The (100) surface of WTiO4 [I-4m2] (3.9 Å film) was studied in DFT (r2SCAN), where its WF equals 3.81 eV.
Within rev-vdW-DF2, HfSiO(100) surface [No. 129] (slab thickness = 6.5 Å) is found to have a WF of 4.37 eV.
In$_2$Mg(010) surface [No. 12] (slab thickness = 6.5 Å) was studied in r2SCAN+D3(BJ), where its WF equals 4.07 eV.
Within RPBE, a (111) film of NiCu2 (about 13 Å thick, with Ta for the outermost Cu) is found to have a WF of 3.18 eV.
NbAs$_2$(100) surface [No. 12] (slab thickness = 8.1 Å) was studied in DFT-PBEsol, where its WF equals 4.62 eV.
Within DFT-PBE, the (111) surface of TaAg3 [Pm-3m] (9.6 Å film) is found to have a WF of 4.36 eV.
The (100) surface of YScAlN3 [C2/m] (4.8 Å film) was studied in DFT-PBE, where its WF equals 3.26 eV.
A neutral W vacancy in a sheet of WTe2 (36-atom cell) was studied in DFT (LDA), where its WF equals 4.65 eV.